Crystal & Space group & Theory & Result \\
\hline
Ir2CuZn3 & Cmmm & PET-OMAD-S (machine-learned potential) & G$_{Hill}$ 67.30 GPa; Young's modulus (Voigt–Reuss–Hill average) 180.3 GPa; ν$_H$ 0.339; longitudinal sound velocity v$_l$ (polycrystalline) 4.509 km s⁻¹; speed of sound (shear waves, polycrystal) 2.223 km s⁻¹; Θ$_D$ (elastic) 315.3 K \\
SrV2O6 & C2/m & CHGNet 0.3.0 (machine-learned potential) & G$_{Hill}$ 12.39 GPa; Young's modulus (Voigt–Reuss–Hill average) 34.78 GPa; ν$_H$ 0.404; longitudinal sound velocity v$_l$ (polycrystalline) 5.047 km s⁻¹; speed of sound (shear waves, polycrystal) 2.024 km s⁻¹; Θ$_D$ (elastic) 263.3 K \\
tetragonal Au$_2$AgZn & #123 & MACE-MPA-0 (machine-learned potential) & G$_{Hill}$ 19.57 GPa; Young's modulus (Voigt–Reuss–Hill average) 55.26 GPa; single-crystal elastic constant C11 113.8 GPa; single-crystal elastic constant C12 95.75 GPa; single-crystal elastic constant C13 101.9 GPa; single-crystal elastic constant C33 114.0 GPa \\
cubic Ti$_6$In$_2$ON & #225 & MACE-MPA-0 (machine-learned potential) & G$_{Hill}$ 69.11 GPa; Young's modulus (Voigt–Reuss–Hill average) 175.8 GPa; highest Γ-point phonon frequency of the simulation cell 452.0 cm^-1; E$_{mix}$ (ref. Ti$_3$InN and Ti$_3$InO, both Pm$\bar{3}$m) 1.490 meV per atom; ν$_H$ 0.272; longitudinal sound velocity v$_l$ (polycrystalline) 6.009 km s⁻¹ \\